First-principles data

With DFT-PBEsol, we obtain for a (001) surface slab of Pb (≈7 Å thick, Pb → Sb substitution at the outermost Pb sites) a density of states within about 0.2 eV of the Fermi level of 0.718 states/eV per atom.
With DFT (r2SCAN), we obtain for the neutral Ga vacancy (site 6 of 6) in ordered GaP0.5As0.5 (No. 6) (24-atom simulation cell, with respect to the elemental phases) (remark: doubtful) a formation energy of 4.2 eV.
Calculations on the neutral Be vacancy (3-fold site) in BaBe3O4 (No. 190) (64 atoms per supercell) with PBE0@PBE yield a theoretical widest gap near the Fermi level of 4.204 eV, a theoretical gap between filled and empty levels of 2.193 eV, a net spin moment of the cell of 2 μB and a largest spin moment on one atom of 0.294 μB.
With hybrid DFT (HSE06), we obtain for a (11-20) surface slab of ordered InP0.5Sb0.5 (~9 Å thick ({110} of the parent cubic lattice), outermost Sb replaced by Bi) a theoretical band gap of 1.4 eV.
With DFT-PBE, we obtain for a 2D sheet of ZnSnI6 an ionization energy of 6.1 eV.
Calculations on the (11-20) surface plane of KYS2 (No. 166) (d_slab = 4.1 Å) with r2SCAN+D3(BJ) yield a surface energy of 0.7 J/m².
Calculations on AlInGa2S6 (No. 146) with hybrid DFT (HSE06) yield a theoretical band gap of 2.0 eV.
With DFT (r2SCAN), we obtain for a substitutional N impurity at the As site (next to 3 Ga and 1 In) in InGa3As2Sb2 (No. 160) (dopant: N, 12.5%) a density of states within about 0.4 eV of the Fermi level of 0.101 states/eV per atom.